Q: What does hybrid DFT (HSE06) give for Cl substituting for S in BeZn2STe2 (P63mc) (1 in 8)?
A: The calculated largest eigenvalue gap in the neighborhood of the Fermi level is 1.332 eV and the calculated electronic gap between occupied and empty levels is 0.000 eV.